Simulation summary

* AuSnSb2 (Cmmm): LDA D(E) averaged from about 0.2 eV below to about 0.2 eV above EF 0.462 states/eV per atom, average vF 9.309 10⁵ m/s
* Zn6S2TeSe3 (P1), +1.5% uniaxial strain along [001], other dimensions held: HSE06 calculated smallest direct gap 2.369 eV
* SrIrNi (Imma): HSE06 lowest q = 0 optical phonon frequency ν_opt (minus sign if imaginary) 82.62 cm-1
* Mg4GaSn (P4/mmm): PET-MAD-S 1.6 (machine-learned potential) bulk modulus B0 44 GPa
* ZrPd₃B (Pm-3m): HSE06 lowest q = 0 optical phonon frequency ν_opt (minus sign if imaginary) -74.69 cm-1
* Mg3Ir2Cu (Cmmm): PBEsol Debye temperature (elastic) 343.5 K
* Hf₂ZrPd₃Zn₆ (Imm2): HSE06 formation energy per atom -0.5 eV per atom
* ScWN₃ (Pm): PET-MAD-S 1.6 (machine-learned potential) average volume per atom 14 Å³/atom
* Al2PSb (P3m1), -1.5% uniaxial strain along [11-20]: HSE06 calculated smallest direct gap 0.871 eV
* B2 MnPd (Pm-3m), +2% biaxial strain in the (110) plane: HSE06 (remark: not the ground state; without LO-TO splitting) highest phonon wavenumber at q = 0 (without LO–TO splitting) 202 cm-1
* Sr₂CdI₆ (P-31m), at 1.5 gigapascals: HSE06+D3 calculated E_gap 3.2 eV
* Mg₂SnGe₂O₈ (C2/m): r2SCAN+D3(BJ)-ATM (remark: doubtful: it includes the strain energy of another functional's geometry) formation energy per atom -2.2 eV per atom
* YNi₆P₄ (P-6m2): r²SCAN D(E) averaged from about 0.4 eV below to about 0.4 eV above EF 0.490 states/eV per atom
* B₆P₂AsSb₃ (P3m1): HSE06 calculated smallest direct gap 1.468 eV, hole effective mass (harmonic mean over directions) 0.274 m_e
* InAlAsSb (Pmm2): QSGW (remark: doubtful: the k-mesh, or the interpolation on it, may be too coarse) calculated smallest direct gap 1.059 eV
* Na₃WO₃F₃ (R3), +1.2% axial strain in the [0001] direction: r²SCAN mean lateral strain ε_lat -0.284 %
* 2H-WTe₂, +1.6% axial strain in the [0001] direction: vdW-DF-cx (remark: without LO-TO splitting) highest phonon wavenumber at q = 0 (without LO–TO splitting) 247 cm-1
* Rb2ZnO2 (I4/mmm): SevenNet-0 (machine-learned potential) C44 9.88 GPa, polycrystalline Poisson's ratio ν (Hill average) 0.265, isotropic aggregate VP 3.152 km/s, transverse elastic wave velocity in the polycrystal 1.782 km/s, Debye temperature (elastic) 202.8 K
* Na₆S₂Se (I4/mmm): PET-OMat-S (machine-learned potential) average volume per atom 25 Å³/atom
* GaAlNP (P3m1): r²SCAN (remark: doubtful) lowest q = 0 optical phonon frequency ν_opt (minus sign if imaginary) 73.68 cm-1
* CoCu₂Sn₂ (P3m1), at 16 gigapascals: HISS D(E) averaged from about 0.2 eV below to about 0.2 eV above EF 0.263 states/eV per atom
* MnFe₂ (Cmcm), biaxially strained by -2.4% in the (100) plane: r²SCAN average volume per atom 10 Å³/atom
* Hg4S2SeTe (P-4m2): PET-MAD-S 1.6 (machine-learned potential) average volume per atom 29 Å³/atom
* TiCo4Ga (F-43m): PBEsol D(E) averaged from about 0.2 eV below to about 0.2 eV above EF 1.312 states/eV per atom, spin polarization ratio near the Fermi energy -37.94 %, shear modulus (VRH average) 76.68 GPa, polycrystalline Young's modulus (Hill) 201.3 GPa, C11 266.3 GPa, C12 135.3 GPa
* Ag₂HgGeS₃Se (Cm): PBEsol average volume per atom 23 Å³/atom
* KNa2Sb (Fm-3m), +0.8% biaxial strain in the (001) plane: PET-MAD-S 1.6 (machine-learned potential) E(ε) − E(0) 0.358 meV atom⁻¹, ⟨σ∥⟩ (tension positive) 0.271 GPa
* BiN₂F₅ (Immm): HSE06+D3(BJ) (remark: without LO-TO splitting) highest phonon wavenumber at q = 0 (without LO–TO splitting) 2481 cm-1
* ZrIrGe (P-6m2): PBEsol (remark: without LO-TO splitting) highest phonon wavenumber at q = 0 (without LO–TO splitting) 242 cm-1
* NbVPd₈ (Cmmm): HSE06 calculated E_gap 0.0 eV
* alpha-Ga₄GeO₈: r²SCAN (remark: without LO-TO splitting) highest phonon wavenumber at q = 0 (without LO–TO splitting) 821 cm-1
* ReAlSn (P4/nmm): PBEsol (remark: doubtful: the gap is so narrow that the bands may be crossed or inverted) calculated smallest direct gap 0.603 eV
* WRu2Pd (P4/mmm): PBEsol D(E) averaged from about 0.2 eV below to about 0.2 eV above EF 0.531 states/eV per atom, average vF 5.235 10⁵ m/s, shear modulus (VRH average) 181.0 GPa, polycrystalline Young's modulus (Hill) 456.1 GPa, C11 505.2 GPa, C12 192.7 GPa